* Mn$_{5}$P$_{8}$Sc$_{4}$Ti$_{6}$Zr (Cmm2): r2SCAN+rVV10 (remark: doubtful: it includes the strain energy of another functional's geometry) energy relative to the composition-weighted average of Sc$_{2}$Zr$_{3}$Ti$_{3}$P$_{4}$ and Sc$_{2}$Ti$_{3}$Mn$_{3}$P$_{4}$ in their Pmm2 forms -32.70 meV per atom
* Sc2ZrTi3Mn2P4 (Cm): r2SCAN+rVV10 (remark: doubtful: it includes the strain energy of another functional's geometry) energy relative to the composition-weighted average of Sc$_{2}$Zr$_{3}$Ti$_{3}$P$_{4}$ and Sc$_{2}$Ti$_{3}$Mn$_{3}$P$_{4}$ in their Pmm2 forms 11.99 meV per atom